Relaxed structures from a DFT study of Na on C's site in SiC (P63mc)

They can include metastable forms and reference structures, such as a clean host or a free molecule. Learned potentials proposed many of the starting structures, and made any amorphous part.

A periodic cell (C47NaSi48, charge -1), relaxed in r2SCAN with forces of up to 0.12 eV/Å left:
96
Lattice="0 0 10.0772 9.2335 5.3309 0 0 10.6619 0" pbc="T T T"
Si 4.613 2.675 0.009
Si 0.004 5.346 0.001
Si 3.077 5.336 0.008
Si 4.627 8.007 0.01
Si 6.162 10.668 0.008
Si 0.01 1.816 1.654
C 1.609 2.723 1.886
C 4.622 2.675 1.902
C 0.004 5.334 1.884
C 6.156 5.346 1.889
C 3.087 5.35 1.895
C 1.547 7.996 1.887
C 4.621 8.009 1.902
C 7.641 8.05 1.89
C 0.001 10.607 1.861
C 3.081 10.677 1.888
C 6.155 10.678 1.894
C 7.694 13.322 1.885
Si 3.073 1.796 2.529
Si 1.548 4.463 2.526
Si 4.616 4.454 2.525
Si 0.003 7.108 2.512
Si 3.086 7.12 2.529
Si 6.165 7.128 2.528
Si 1.547 9.765 2.504
Si 4.621 9.787 2.525
Si 7.693 9.794 2.525
Si 6.154 12.447 2.528
Si 7.684 15.088 2.5
Na 9.146 6.366 3.935
C 3.016 1.801 4.426
C 7.652 4.44 4.392
C 1.549 4.511 4.418
C 4.617 4.461 4.418
C 0.005 7.094 4.385
C 3.103 7.13 4.424
C 6.229 7.136 4.431
C 1.579 9.781 4.386
C 4.619 9.794 4.418
C 7.694 9.845 4.421
C 6.138 12.45 4.422
Si 4.6 2.688 5.049
Si 6.165 5.344 5.046
Si 0.007 5.374 5.039
Si 3.097 5.363 5.05
Si 3.068 10.678 5.042
Si 6.139 10.697 5.05
Si 1.501 2.79 5.113
Si 1.518 7.995 5.077
Si 4.635 8.02 5.051
Si 7.714 8.144 5.134
Si 7.724 13.323 5.078
Si 0.005 9.838 5.391
C 4.607 2.674 6.93
C 3.089 5.335 6.931
C 6.154 5.335 6.922
C 0.003 5.357 6.923
C 4.633 8.008 6.931
C 3.081 10.666 6.92
C 6.148 10.668 6.932
C 1.544 2.701 6.969
C 9.231 5.373 7.012
C 1.591 7.969 6.97
C 7.692 8.033 6.977
C 7.647 13.3 6.971
Si 0.002 8.843 7.538
Si 1.552 0.904 7.554
Si 0.006 3.594 7.577
Si 3.094 3.575 7.576
Si 6.148 3.553 7.573
Si 1.56 6.217 7.58
Si 4.62 6.233 7.562
Si 7.684 6.233 7.558
Si 3.094 8.885 7.575
Si 6.143 8.907 7.582
Si 4.615 11.562 7.565
Si 7.683 11.55 7.578
C 0.006 3.612 9.427
C 7.653 6.213 9.419
C 0.005 8.878 9.441
C 1.587 11.544 9.42
C 3.086 3.566 9.454
C 6.153 3.563 9.466
C 1.546 6.224 9.468
C 4.611 6.234 9.457
C 3.09 8.893 9.469
C 6.157 8.899 9.457
C 4.629 11.564 9.459
C 7.696 11.556 9.466
Si 0.002 0.04 10.034
Si 1.513 2.661 10.056
Si 6.147 5.341 10.072
Si 1.537 8.008 10.075
Si 7.733 7.989 10.058
Si 3.091 10.673 10.072
Si 7.704 13.338 10.073

A periodic cell (C47NaSi48, atomic moments summing to 0.4 μB), relaxed in r2SCAN with forces of up to 0.12 eV/Å left:
96
Lattice="0 0 10.0772 9.2335 5.3309 0 0 10.6619 0" pbc="T T T"
Si 4.625 2.676 0.008
Si 0.005 5.346 0.005
Si 3.086 5.345 0.007
Si 6.151 5.341 0
Si 1.546 7.998 0.001
Si 4.618 8.007 0.01
Si 3.091 10.672 0
Si 6.156 10.677 0.009
Si 0.026 1.827 1.727
C 1.606 2.722 1.859
C 4.62 2.677 1.899
C 0.005 5.338 1.885
C 3.088 5.349 1.894
C 6.157 5.345 1.891
C 1.549 8 1.889
C 4.628 8.008 1.901
C 7.662 8.042 1.874
C 0.002 10.634 1.851
C 3.083 10.677 1.888
C 6.157 10.675 1.894
C 7.697 13.321 1.885
Si 3.081 1.788 2.526
Si 1.546 4.475 2.524
Si 4.617 4.455 2.528
Si 0.007 7.111 2.519
Si 3.089 7.121 2.533
Si 6.164 7.121 2.526
Si 1.555 9.771 2.506
Si 4.621 9.787 2.527
Si 7.699 9.804 2.524
Si 6.154 12.447 2.531
Si 7.677 15.083 2.499
Na 9.013 6.368 3.968
C 3.017 1.8 4.421
C 7.655 4.433 4.392
C 1.547 4.501 4.414
C 4.621 4.463 4.419
C 0.007 7.096 4.39
C 3.11 7.127 4.423
C 6.24 7.135 4.43
C 1.577 9.784 4.382
C 4.617 9.794 4.418
C 7.694 9.851 4.418
C 6.134 12.45 4.42
Si 4.599 2.688 5.045
Si 0.012 5.375 5.042
Si 3.096 5.359 5.046
Si 4.637 8.021 5.048
Si 3.067 10.68 5.043
Si 6.135 10.702 5.049
Si 1.496 2.773 5.099
Si 6.167 5.34 5.051
Si 1.525 7.99 5.076
Si 7.687 8.168 5.149
Si 7.721 13.315 5.079
Si 0.011 9.843 5.389
C 4.61 2.673 6.926
C 3.091 5.335 6.927
C 6.161 5.335 6.93
C 0.005 5.352 6.931
C 4.633 8.006 6.928
C 3.075 10.667 6.926
C 6.147 10.67 6.932
C 1.541 2.697 6.964
C 9.23 5.368 7.019
C 1.593 7.967 6.968
C 7.692 8.033 6.986
C 7.649 13.298 6.971
Si 0.004 8.833 7.533
Si 1.548 0.906 7.557
Si 0.01 3.589 7.578
Si 3.097 3.574 7.556
Si 1.564 6.217 7.578
Si 4.621 6.232 7.56
Si 7.689 6.234 7.564
Si 3.093 8.882 7.572
Si 6.136 8.911 7.572
Si 7.682 11.55 7.577
Si 4.614 11.563 7.56
Si 6.151 14.211 7.572
C 0.008 3.586 9.448
C 3.108 3.578 9.441
C 7.677 6.226 9.444
C 0.007 8.857 9.444
C 1.566 11.557 9.441
C 6.159 3.565 9.465
C 1.548 6.217 9.468
C 4.62 6.236 9.456
C 3.088 8.897 9.466
C 6.14 8.909 9.452
C 7.697 11.548 9.466
C 4.623 11.566 9.456
Si 1.569 2.692 10.022
Si 7.684 8.018 10.03
Si 0.004 10.645 10.012
Si 7.7 13.328 10.074

A periodic cell (C47NaSi48, atomic moments summing to 0.5 μB), relaxed in r2SCAN with forces of up to 0.14 eV/Å left:
96
Lattice="0 0 10.0772 9.2335 5.3309 0 0 10.6619 0" pbc="T T T"
Si 4.61 2.666 0.007
Si 0.006 5.345 0.006
Si 3.076 5.325 0.007
Si 6.153 5.329 0.004
Si 1.543 7.999 0.015
Si 4.619 8 0.008
Si 3.092 10.659 0.006
Si 6.159 10.664 0.014
Si 7.698 13.326 0.008
Si 0.065 1.814 1.639
C 1.638 2.724 1.867
C 0.004 5.332 1.899
C 3.085 5.338 1.898
C 6.165 5.336 1.912
C 1.546 7.991 1.9
C 4.601 8.008 1.898
C 7.654 8.035 1.889
C 0.012 10.606 1.889
C 3.08 10.665 1.899
C 6.155 10.67 1.898
C 4.625 13.329 1.899
C 7.696 13.305 1.898
Si 3.079 1.782 2.531
Si 1.546 4.444 2.53
Si 4.614 4.441 2.528
Si 0.009 7.106 2.527
Si 3.077 7.103 2.525
Si 6.121 7.14 2.505
Si 1.548 9.762 2.529
Si 4.619 9.783 2.527
Si 7.69 9.788 2.529
Si 6.149 12.438 2.525
Si 7.702 15.056 2.504
Na 8.345 6.587 3.673
C 3.031 1.767 4.421
C 1.511 4.42 4.42
C 4.621 4.446 4.42
C 0.009 7.123 4.421
C 3.097 7.079 4.421
C 6.195 7.139 4.444
C 1.616 9.701 4.426
C 4.632 9.776 4.42
C 7.673 9.878 4.426
C 6.134 12.464 4.42
C 7.734 15.114 4.443
Si 4.583 2.676 5.049
Si 3.073 5.303 5.049
Si 0.008 5.358 5.046
Si 3.1 10.657 5.045
Si 1.409 2.606 5.073
Si 6.159 5.332 5.066
Si 1.57 7.951 5.056
Si 4.617 8.001 5.059
Si 6.131 10.709 5.056
Si 7.693 13.321 5.058
Si 7.619 8.223 5.211
Si 0.145 10.462 5.214
C 4.608 2.665 6.931
C 0 5.342 6.924
C 3.074 5.324 6.931
C 6.15 5.327 6.933
C 1.541 7.986 6.941
C 4.613 7.997 6.942
C 3.087 10.656 6.924
C 6.148 10.668 6.941
C 7.692 13.323 6.942
C 1.515 2.653 6.953
C 7.674 8.023 7.022
C 0.011 10.628 7.024
Si 0.005 3.581 7.584
Si 3.076 3.553 7.56
Si 1.542 6.213 7.575
Si 4.612 6.218 7.572
Si 7.68 6.21 7.573
Si 0.001 8.844 7.613
Si 3.075 8.884 7.573
Si 6.123 8.905 7.611
Si 1.564 11.541 7.582
Si 7.693 11.547 7.574
Si 4.612 11.555 7.574
Si 6.151 14.212 7.572
C 0.012 3.609 9.436
C 3.087 3.559 9.438
C 7.663 6.201 9.43
C 1.592 11.533 9.435
C 1.548 6.226 9.466
C 4.615 6.222 9.468
C 0.005 8.875 9.478
C 3.082 8.883 9.466
C 6.151 8.893 9.476
C 4.627 11.554 9.466
C 7.695 11.554 9.465
C 6.157 14.212 9.468
Si 1.534 2.663 10.046
Si 0.009 0.04 10.06
Si 7.734 7.985 10.06

A periodic cell (C47NaSi48, charge -3), relaxed in HSE06:
96
Lattice="0 0 10.0772 9.2335 5.3309 0 0 10.6619 0" pbc="T T T"
Si 4.625 2.673 0.007
Si 3.091 5.331 0.007
Si 1.544 8.006 0
Si 6.169 10.658 0
Si 0.053 1.806 1.73
C 1.646 2.725 1.872
C 0.02 5.327 1.873
C 3.099 5.35 1.894
C 6.164 5.334 1.88
C 1.558 7.998 1.889
C 4.618 8.01 1.886
C 7.655 8.031 1.895
C 0.012 10.607 1.896
C 3.087 10.678 1.873
C 6.168 10.674 1.887
C 4.646 13.332 1.894
C 7.709 13.319 1.887
Si 4.625 4.445 2.526
Si 1.564 4.456 2.538
Si 0.02 7.101 2.516
Si 3.091 7.12 2.547
Si 6.142 7.119 2.508
Si 1.557 9.776 2.52
Si 4.624 9.791 2.516
Si 7.708 9.785 2.52
Si 6.175 12.44 2.547
Si 3.104 12.451 2.538
Si 7.699 15.085 2.508
Na 8.552 6.713 4.092
C 4.622 4.444 4.416
C 7.657 4.443 4.388
C 1.577 4.474 4.417
C 0.025 7.077 4.386
C 3.102 7.126 4.432
C 6.14 7.072 4.387
C 1.623 9.767 4.378
C 4.606 9.807 4.387
C 7.734 9.845 4.378
C 6.184 12.445 4.432
C 3.125 12.451 4.416
Si 1.488 2.635 5.011
Si 0.036 5.329 5.023
Si 6.144 5.322 5.043
Si 3.094 5.352 5.037
Si 3.096 10.69 5.022
Si 4.644 13.327 5.037
Si 1.524 7.996 5.071
Si 4.655 8.051 5.077
Si 6.152 10.645 5.071
Si 7.763 13.329 5.076
Si 7.089 8.397 5.328
Si 0.046 9.933 5.327
C 1.58 2.687 6.944
C 4.627 2.677 6.927
C 0.011 5.341 6.917
C 3.095 5.331 6.926
C 6.163 5.332 6.924
C 3.094 10.663 6.917
C 0.017 0.029 7.013
C 1.584 7.967 6.966
C 4.593 7.985 6.965
C 7.731 7.992 7.013
C 6.155 10.713 6.966
C 7.675 13.309 6.965
Si 1.566 0.913 7.547
Si 0.037 3.561 7.547
Si 0.015 8.857 7.519
Si 6.141 8.909 7.517
Si 3.098 3.563 7.551
Si 1.564 6.211 7.569
Si 4.616 6.227 7.567
Si 7.706 6.223 7.563
Si 3.085 8.88 7.578
Si 4.624 11.572 7.569
Si 7.697 11.555 7.578
Si 6.164 14.208 7.567
C 0.022 3.598 9.421
C 3.109 3.569 9.442
C 7.669 6.203 9.43
C 0.016 8.877 9.447
C 6.158 8.899 9.445
C 1.59 11.543 9.422
C 1.558 6.221 9.463
C 4.625 6.228 9.461
C 3.089 8.896 9.468
C 4.63 11.563 9.463
C 7.712 11.552 9.467
C 6.169 14.216 9.461
Si 0.014 0.043 10.058
Si 1.534 2.66 10.052
Si 0.019 5.335 10.071
Si 6.16 5.331 10.069
Si 4.637 8.014 10.073
Si 7.74 7.984 10.057
Si 3.093 10.673 10.071
Si 7.722 13.333 10.074

A periodic cell (C47NaSi48, charge +1, net moment 2 μB), relaxed in HSE06:
96
Lattice="0 0 10.0772 9.2335 5.3309 0 0 10.6619 0" pbc="T T T"
Si 1.537 2.64 0.002
Si 0 5.319 0.001
Si 3.08 5.32 0.003
Si 4.607 7.982 -0.001
Si 7.695 7.97 0.001
Si 6.153 10.65 0.003
Si 4.626 13.312 0
C 9.232 15.9 1.825
C 1.527 2.615 1.915
C 3.075 5.3 1.887
C 6.155 5.308 1.866
C 7.702 7.945 1.913
C 1.537 7.957 1.859
C 4.608 7.972 1.881
C 3.076 10.64 1.866
C 6.157 10.63 1.887
C 9.232 10.629 1.891
C 4.624 13.302 1.882
C 7.694 13.288 1.86
Si 1.536 4.408 2.512
Si 4.622 4.42 2.501
Si 9.229 6.963 2.47
Si 3.07 7.08 2.504
Si 6.141 7.079 2.503
Si 1.552 9.723 2.473
Si 7.693 9.737 2.512
Si 4.608 9.75 2.502
Si 3.087 12.411 2.503
Si 6.16 12.409 2.504
Si 9.232 12.411 2.5
Si 7.677 15.055 2.474
C 4.634 4.44 4.391
C 1.539 4.461 4.404
C -0.001 7.097 4.397
C 3.052 7.107 4.395
C 6.074 7.06 4.383
C 1.56 9.74 4.367
C 4.599 9.769 4.392
C 7.693 9.789 4.403
C 3.157 12.394 4.382
C 6.183 12.432 4.396
C 7.672 15.068 4.368
Si 9.232 15.895 4.908
Na 0.005 2.5 4.992
Si 6.159 5.314 5.029
Si 3.113 5.355 5.046
Si 1.531 7.976 5.022
Si 4.544 8.003 5.041
Si 3.074 10.646 5.028
Si 6.12 10.684 5.046
Si 9.232 10.678 5.046
Si 4.691 13.334 5.04
Si 7.702 13.304 5.022
Si 2.255 3.014 5.291
Si 6.983 8.336 5.29
C -0.001 0.041 6.831
C 0 5.333 6.926
C 6.155 5.33 6.913
C 3.083 5.35 6.939
C 1.534 7.998 6.904
C 4.593 7.993 6.937
C 3.078 10.661 6.912
C 6.15 10.68 6.938
C 4.641 13.324 6.937
C 7.699 13.328 6.903
C 1.55 2.678 6.967
C 7.686 8.007 6.969
Si 7.69 6.215 7.534
Si 0 8.892 7.505
Si 1.545 11.547 7.533
Si 0.002 3.577 7.59
Si 3.12 3.578 7.596
Si 1.542 6.226 7.559
Si 4.618 6.225 7.565
Si 3.064 8.883 7.555
Si 6.116 8.908 7.593
Si 4.618 11.555 7.565
Si 7.693 11.557 7.559
Si 6.172 14.213 7.556
C 1.539 6.202 9.447
C 7.7 6.202 9.428
C 0.001 8.869 9.4
C 3.074 8.873 9.443
C 1.534 11.534 9.428
C 7.696 11.533 9.447
C 6.162 14.203 9.443
C 0.001 3.539 9.467
C 3.086 3.542 9.48
C 4.62 6.208 9.452
C 6.15 8.873 9.478
C 4.615 11.538 9.452
Si 1.535 7.98 10.05
Si -0.001 10.629 10.028
Si 6.158 5.316 10.059
Si 3.075 10.648 10.059
Si 7.699 13.311 10.051

A periodic cell (C47NaSi48, charge +3), relaxed in DD-RSH-CAM with forces of up to 0.14 eV/Å left:
96
Lattice="0 0 10.0772 9.2335 5.3309 0 0 10.6619 0" pbc="T T T"
Si 0.007 5.343 0.006
Si 3.09 5.344 0.004
Si 6.152 5.329 0.007
Si 1.554 7.985 0.014
Si 4.601 8 0.005
Si 3.092 10.662 0.006
Si 6.153 10.681 0.014
Si 4.634 13.331 0.004
Si 7.69 13.312 0.005
C 1.633 2.72 1.823
C 0.011 0.009 1.869
Si 0.104 1.838 1.856
C 0.007 5.335 1.895
C 3.091 5.341 1.894
C 6.168 5.338 1.911
C 1.544 8.003 1.901
C 4.607 8.016 1.892
C 7.708 8.002 1.869
C 3.084 10.666 1.895
C 6.163 10.663 1.9
C 4.631 13.334 1.894
C 7.706 13.309 1.892
Si 4.617 4.443 2.527
Si 1.549 4.475 2.517
Si 0.013 7.106 2.529
Si 3.078 7.109 2.525
Si 6.109 7.125 2.49
Si 1.561 9.773 2.511
Si 4.621 9.786 2.529
Si 7.705 9.794 2.511
Si 3.11 12.432 2.517
Si 6.156 12.438 2.525
Si 7.685 15.055 2.489
Na 8.291 6.56 3.779
C 3.048 1.772 4.406
C 1.52 4.421 4.406
C 4.622 4.446 4.418
C 0.004 7.109 4.423
C 3.09 7.093 4.417
C 6.177 7.134 4.435
C 1.583 9.746 4.416
C 4.62 9.777 4.422
C 7.693 9.827 4.417
C 6.146 12.454 4.417
C 7.726 15.108 4.435
Si 4.596 2.674 5.045
Si 3.076 5.311 5.044
Si 1.509 2.65 5.064
Si 0.017 5.346 5.056
Si 6.137 5.32 5.08
Si 1.56 7.944 5.057
Si 4.588 8.011 5.059
Si 3.098 10.669 5.056
Si 6.12 10.706 5.056
Si 7.691 13.294 5.059
Si 7.443 8.247 5.257
Si 0.089 10.31 5.26
C 1.524 2.657 6.941
C 4.616 2.664 6.923
C 0.002 5.334 6.936
C 3.077 5.331 6.923
C 6.152 5.328 6.945
C 1.543 7.988 6.938
C 4.61 7.997 6.938
C 3.081 10.662 6.936
C 6.151 10.669 6.937
C 7.691 13.321 6.938
C 7.682 8.013 7.024
C 0.008 10.642 7.024
Si 3.091 3.562 7.538
Si 0.017 3.577 7.58
Si 1.547 6.212 7.573
Si 4.608 6.22 7.572
Si 7.672 6.207 7.582
Si 0.002 8.822 7.606
Si 3.074 8.886 7.574
Si 6.104 8.917 7.605
Si 7.694 11.545 7.574
Si 1.568 11.553 7.579
Si 4.615 11.56 7.572
Si 6.152 14.207 7.572
C 3.126 3.581 9.425
C 1.551 0.896 9.463
C 0.013 3.56 9.463
C 1.548 6.218 9.463
C 4.627 6.229 9.464
C 7.698 6.221 9.463
C 0.006 8.853 9.475
C 3.074 8.891 9.462
C 6.131 8.906 9.475
C 7.698 11.543 9.462
C 4.62 11.559 9.463
C 6.169 14.219 9.464
Si 1.608 2.706 9.976
Si 7.668 8.021 10.011
Si 0.008 10.627 10.011

A periodic cell (C47NaSi48, charge +2, net moment 1 μB), relaxed in DD-RSH-CAM:
96
Lattice="0 0 10.0772 9.2335 5.3309 0 0 10.6619 0" pbc="T T T"
Si 0.006 5.343 0.008
Si 3.086 5.338 0.007
Si 6.154 5.33 0.007
Si 1.549 7.988 0.016
Si 4.607 8.001 0.007
Si 3.091 10.661 0.008
Si 6.154 10.675 0.016
Si 4.626 13.331 0.007
Si 7.693 13.316 0.007
Si 0.077 1.822 1.69
C 1.634 2.72 1.843
C 0.005 5.331 1.9
C 3.086 5.339 1.899
C 6.164 5.336 1.912
C 1.542 7.997 1.903
C 4.604 8.01 1.897
C 7.674 8.018 1.866
C 0.009 10.633 1.866
C 3.08 10.666 1.9
C 6.158 10.664 1.903
C 4.627 13.33 1.899
C 7.7 13.309 1.897
Si 4.614 4.441 2.527
Si 1.546 4.455 2.523
Si 0.008 7.104 2.527
Si 3.076 7.108 2.522
Si 6.119 7.13 2.492
Si 1.548 9.772 2.514
Si 4.617 9.783 2.527
Si 7.698 9.783 2.515
Si 3.091 12.439 2.523
Si 6.153 12.437 2.522
Si 7.694 15.061 2.491
Na 8.366 6.605 3.708
C 3.047 1.772 4.417
C 1.519 4.42 4.417
C 4.622 4.446 4.42
C 0.004 7.111 4.423
C 3.089 7.094 4.417
C 6.184 7.128 4.436
C 1.579 9.752 4.423
C 4.622 9.776 4.423
C 7.696 9.82 4.423
C 6.146 12.453 4.417
C 7.726 15.117 4.436
Si 4.598 2.674 5.049
Si 3.077 5.312 5.049
Si 1.508 2.649 5.085
Si 0.015 5.346 5.056
Si 6.144 5.324 5.074
Si 1.558 7.953 5.057
Si 4.594 8.007 5.059
Si 3.098 10.668 5.055
Si 6.127 10.701 5.057
Si 7.692 13.302 5.059
Si 7.477 8.219 5.251
Si 0.083 10.358 5.252
C 0.001 5.337 6.933
C 3.077 5.332 6.928
C 6.152 5.329 6.94
C 1.542 7.989 6.937
C 4.611 7.997 6.938
C 3.084 10.66 6.933
C 6.151 10.667 6.937
C 4.617 13.326 6.928
C 7.692 13.322 6.939
C 1.531 2.661 6.954
C 7.681 8.014 7.026
C 0.008 10.641 7.025
Si 0.016 3.58 7.585
Si 3.095 3.564 7.553
Si 1.546 6.214 7.575
Si 4.611 6.22 7.574
Si 7.673 6.207 7.585
Si 0.002 8.828 7.609
Si 3.074 8.886 7.575
Si 6.108 8.914 7.608
Si 7.694 11.546 7.575
Si 1.57 11.551 7.584
Si 4.615 11.558 7.575
Si 6.153 14.21 7.574
C 3.117 3.577 9.43
C 0.013 3.579 9.454
C 1.548 6.22 9.466
C 4.623 6.228 9.467
C 7.685 6.214 9.453
C 0.006 8.855 9.47
C 3.076 8.887 9.464
C 6.133 8.905 9.47
C 1.567 11.548 9.454
C 7.696 11.547 9.464
C 4.622 11.559 9.465
C 6.166 14.217 9.467
Si 1.59 2.695 10.007
Si 7.681 8.014 10.027
Si 0.008 10.642 10.027

A periodic cell (C47NaSi48, charge +1), relaxed in DD-RSH-CAM:
96
Lattice="0 0 10.0772 9.2335 5.3309 0 0 10.6619 0" pbc="T T T"
Si 0.021 0.013 0.008
Si 6.164 5.335 0.008
Si 1.557 7.994 0.008
Si 4.625 8.006 0.011
Si 7.717 8.007 0.007
Si 6.163 10.678 0.008
Si 7.707 13.33 0.011
C 1.622 2.714 1.828
C 0.04 0.032 1.92
C 4.651 2.686 1.867
C 0.018 5.34 1.874
C 6.183 5.347 1.899
C 3.113 5.35 1.867
C 1.565 8.001 1.892
C 4.646 8.011 1.898
C 7.742 8.014 1.919
C 3.095 10.673 1.874
C 6.172 10.681 1.892
C 7.722 13.345 1.898
Si 0.129 1.851 2.476
Si 1.574 4.48 2.481
Si 4.64 4.455 2.508
Si 7.724 4.462 2.521
Si 0.022 7.111 2.511
Si 3.106 7.116 2.512
Si 6.188 7.123 2.521
Si 1.567 9.776 2.511
Si 4.63 9.791 2.512
Si 7.71 9.796 2.511
Si 3.127 12.45 2.481
Si 6.176 12.459 2.512
C 4.629 4.449 4.404
C 7.686 4.444 4.421
C 1.558 4.481 4.375
C 0.011 7.093 4.406
C 3.102 7.088 4.406
C 6.153 7.098 4.42
C 1.619 9.724 4.395
C 4.61 9.791 4.407
C 7.692 9.864 4.395
C 3.119 12.437 4.375
C 6.149 12.468 4.405
Si 1.624 2.715 4.916
Si 4.629 2.686 5.032
Si 0.016 5.333 5.04
Si 3.103 5.332 5.032
Na 8.602 6.744 4.985
Si 3.088 10.675 5.04
Si 6.142 5.323 5.062
Si 1.578 7.927 5.05
Si 4.58 8.019 5.061
Si 6.115 10.731 5.05
Si 7.696 13.284 5.06
Si 7.046 8.435 5.297
Si 0.059 9.883 5.297
C 1.506 2.647 6.834
C 4.614 2.669 6.911
C 0 5.329 6.923
C 3.079 5.327 6.91
C 6.152 5.328 6.938
C 1.555 7.977 6.942
C 4.596 7.994 6.948
C 3.076 10.663 6.923
C 6.146 10.685 6.942
C 7.683 13.311 6.948
C 7.672 7.995 6.973
C 9.221 15.974 6.973
Si 1.541 0.89 7.538
Si 0.003 3.554 7.538
Si 3.074 3.551 7.508
Si 1.551 6.205 7.564
Si 4.608 6.222 7.566
Si 7.674 6.207 7.6
Si 0 8.837 7.604
Si 3.075 8.883 7.573
Si 6.114 8.908 7.603
Si 7.692 11.548 7.573
Si 4.611 11.566 7.565
Si 6.154 14.207 7.566
C 1.549 0.902 9.433
C 0.017 3.555 9.434
C 3.094 3.563 9.405
C 1.552 6.22 9.451
C 4.632 6.23 9.455
C 7.706 6.225 9.475
C 0.017 8.883 9.485
C 3.087 8.895 9.461
C 6.163 8.9 9.485
C 4.625 11.561 9.451
C 7.708 11.553 9.461
C 6.173 14.223 9.455
Si 1.569 2.683 10.033
Si 4.629 2.677 10.057
Si 0.014 5.334 10.066
Si 3.094 5.335 10.057
Si 3.087 10.672 10.065

A periodic cell (C47NaSi48, charge -1), relaxed in DD-RSH-CAM with forces of up to 0.11 eV/Å left:
96
Lattice="0 0 10.0772 9.2335 5.3309 0 0 10.6619 0" pbc="T T T"
Si 3.077 5.322 0
Si 6.146 5.32 0.003
Si 1.528 7.991 0.009
Si 4.613 7.989 0.01
Si 6.15 10.648 0.012
Si 4.611 13.322 0.004
Si 7.691 13.322 0.006
Si 9.212 7.068 1.664
C 1.591 2.693 1.867
C 3.086 5.339 1.89
C 6.155 5.325 1.89
C 1.532 7.988 1.902
C 4.604 7.989 1.897
C 7.628 8.011 1.893
C 3.067 10.65 1.891
C 6.15 10.65 1.903
C 9.222 10.653 1.894
C 4.626 13.318 1.894
C 7.684 13.311 1.895
C 9.221 15.896 1.876
Si 4.618 4.436 2.516
Si 1.555 4.462 2.499
Si 3.068 7.109 2.531
Si 6.136 7.097 2.527
Si 1.52 9.766 2.532
Si 4.608 9.76 2.526
Si 7.681 9.751 2.53
Si 3.087 12.432 2.509
Si 6.153 12.421 2.532
Si 9.221 12.434 2.526
Si 7.681 15.084 2.525
Na 0.497 2.351 3.92
C 4.624 4.44 4.389
C 1.527 4.483 4.394
C 3.051 7.13 4.423
C 6.081 7.07 4.424
C 7.716 9.676 4.437
C 1.478 9.825 4.429
C 4.601 9.761 4.419
C 3.099 12.396 4.39
C 6.167 12.4 4.424
C 9.216 12.426 4.418
C 7.645 15.069 4.42
Si 6.119 5.299 5.041
Si 1.505 8.008 5.047
Si 9.227 10.647 5.05
Si 3.056 10.658 5.043
Si 7.68 13.298 5.047
Si 4.614 2.677 5.074
Si 3.095 5.317 5.076
Si 9.106 5.332 5.107
Si 4.572 7.996 5.05
Si 6.151 10.627 5.05
Si 7.552 7.897 5.156
Si 2.237 3.053 5.387
C 6.131 5.312 6.926
C 1.524 7.998 6.929
C 4.606 8.001 6.933
C 6.154 10.642 6.932
C 3.075 10.656 6.922
C 9.229 10.658 6.926
C 7.696 13.314 6.929
C 1.506 2.646 7.027
C 3.075 5.379 6.967
C 7.66 7.978 6.99
C 4.659 13.294 6.966
C 9.207 15.976 6.967
Si 3.115 3.572 7.55
Si 1.535 6.227 7.577
Si 4.61 6.232 7.579
Si 7.661 6.19 7.582
Si 3.066 8.878 7.564
Si 6.126 8.887 7.587
Si 9.219 8.886 7.566
Si 1.535 11.531 7.561
Si 4.623 11.537 7.576
Si 7.685 11.542 7.565
Si 6.166 14.196 7.579
Si 9.225 14.193 7.569
C 7.652 6.186 9.433
C 9.221 8.917 9.431
C 1.567 11.515 9.428
C 9.229 14.191 9.444
C 3.097 3.56 9.453
C 1.531 6.215 9.47
C 4.617 6.219 9.467
C 3.072 8.868 9.46
C 6.139 8.883 9.458
C 4.614 11.537 9.47
C 7.681 11.546 9.46
C 6.158 14.209 9.469
Si 1.521 2.65 10.035
Si 9.225 5.339 10.046
Si 7.711 7.969 10.057
Si 3.076 10.644 10.075
Si 9.22 10.661 10.075
